{"formula": "ZrSnCl6", "sg": "R-3", "xc": "G0W0 with the Bethe-Salpeter equation (from r2SCAN)", "remark": "estimated for the indirect exciton, with the direct one at 3.71 eV", "calculated optical energy gap from BSE on top of G0W0 [eV]": 3.60}
{"formula": "Na2ZrSi4O11", "sg": "C2/c", "xc": "G0W0 with the Bethe-Salpeter equation (from r2SCAN)", "calculated optical energy gap from BSE on top of G0W0 [eV]": 6.45, "lowest direct excitonic transition energy from G₀W₀ and the Bethe–Salpeter equation [eV]": 6.52, "calculated exciton binding energy E_b accounted for in the optical band gap [eV]": 1.37}
{"formula": "Ba2ZnB6O12", "sg": "P-1", "xc": "G0W0 with the Bethe-Salpeter equation (from r2SCAN)", "remark": "estimated for the indirect exciton, with the direct one at 6.92 eV", "calculated optical energy gap from BSE on top of G0W0 [eV]": 6.60}
{"formula": "antifluorite Rb2S", "sg": "Fm-3m", "xc": "G0W0 with the Bethe-Salpeter equation (from r2SCAN)", "remark": "estimated for the indirect exciton, with the direct one at 3.61 eV", "calculated optical energy gap from BSE on top of G0W0 [eV]": 3.24}
{"formula": "ordered inverse spinel Mg2TiO4", "xc": "G0W0 with the Bethe-Salpeter equation (from r2SCAN)", "calculated optical energy gap from BSE on top of G0W0 [eV]": 4.70, "lowest direct excitonic transition energy from G₀W₀ and the Bethe–Salpeter equation [eV]": 4.70, "calculated exciton binding energy E_b accounted for in the optical band gap [eV]": 1.38}
{"formula": "BPO4", "sg": "C2221", "xc": "G0W0 with the Bethe-Salpeter equation (from r2SCAN)", "calculated optical energy gap from BSE on top of G0W0 [eV]": 9.69, "lowest direct excitonic transition energy from G₀W₀ and the Bethe–Salpeter equation [eV]": 9.69, "calculated exciton binding energy E_b accounted for in the optical band gap [eV]": 1.05}
{"formula": "Cs3PO4", "sg": "P21/m", "xc": "G0W0 with the Bethe-Salpeter equation (from r2SCAN)", "calculated optical energy gap from BSE on top of G0W0 [eV]": 5.73, "lowest direct excitonic transition energy from G₀W₀ and the Bethe–Salpeter equation [eV]": 5.73, "calculated exciton binding energy E_b accounted for in the optical band gap [eV]": 0.82}
{"formula": "Sc(SO4)Br", "sg": "P4/nmm", "xc": "G0W0 with the Bethe-Salpeter equation (from r2SCAN)", "remark": "estimated for the indirect exciton, with the direct one at 5.39 eV", "calculated optical energy gap from BSE on top of G0W0 [eV]": 5.26}